Simulation summary

CaSe3Sn2 (Immm) by DFT-LDA -> mean atomic volume 26 Å^3/atom